Calculated properties

With HSE06 hybrid DFT, we obtain for a Li–H defect pair (Li_{Zn}–H_{i}) in monoclinic IGZO (P2/m, No. 10) (Ga and Zn ordered in rows, charge +1, spin 1/2, about C1 symmetry, nucleus: Ga with 5 O at 1.85 to 2.10 Å, 1.98 Å from the atom with the most spin) (remark: the isotropic part lacks core polarization) an isotropic hyperfine parameter a(⁶⁹Ga) of -61.2 MHz and a b(⁶⁹Ga) (axial hf term, A∥ = a + 2b) of -1.00 MHz.
With r²SCAN on r²SCAN+rVV10 geometries, we obtain for one triplet O2 molecule in densified amorphous SiO2 network (at one cell's lowest site, centred 2.8 Å from the nearest atom of the undisturbed glass, closest contact O to O 2.69 Å) (remark: not checked against measurements; the glass is a bond-switching model; the search can miss sites where the gas takes an electron or reacts) an incorporation energy relative to the isolated gas species (negative if bound) of 0.15 eV.